Formula, Symmetry, System, Method, Remark, Result
tetragonal AgCu9, "P4/m, #83", -, r2SCAN+D3(BJ), -, density of states within about 0.2 eV of the Fermi level 0.279 states/eV per atom
LaRuSn, C2/m, "(001) surface, 14.9 Å film", BLYP, -, density of states within about 0.2 eV of the Fermi level 0.496 states/eV per atom
Y2SnN, P63/mmc, -, DFT-LDA, -, density of states within about 0.2 eV of the Fermi level 0.297 states/eV per atom
tetragonal VNi2Al3(110) slab, "P4/mmm, #123", slab thickness = 7.8 Å, GGA-PBEsol, -, density of states within about 0.2 eV of the Fermi level 0.665 states/eV per atom
MnFe2Ni3, Amm2, "(010) surface, 3.4 Å film", GGA-PBEsol, -, density of states within about 0.2 eV of the Fermi level 1.041 states/eV per atom; spin polarisation near the Fermi level -63.55 %; largest spin moment on one atom 3.829 μB
hexagonal KAg2(10-10) slab, "P63/mmc, #194", slab thickness = 5.0 Å, HSE06 hybrid DFT, doubtful, density of states within about 0.2 eV of the Fermi level 0.286 states/eV per atom
hexagonal Sc2SbSe, "P-6m2, #187", -, HSE06 hybrid DFT, -, density of states within about 0.2 eV of the Fermi level 0.364 states/eV per atom; mean Fermi velocity 5.327 10⁵ m/s
trigonal Fe5Co(11-20) slab, "P-3m1, #164", slab thickness = 7.9 Å, HSE06 hybrid DFT, -, density of states within about 0.2 eV of the Fermi level 0.377 states/eV per atom; spin polarisation near the Fermi level -49.92 %; largest spin moment on one atom 3.149 μB